formula  system  theory  remark  molecular ΔE_ads (negative for binding) [eV]
a-SiO2 surface terminated by 4.1 Si-CH3 nm⁻²  RuO4 adsorbed, 1.45 nm² cell  r²SCAN+rVV10  not checked against measurements; a lower, reacted state exists; one patch of a glass that a learned potential made; the slab may have a lower form  -0.55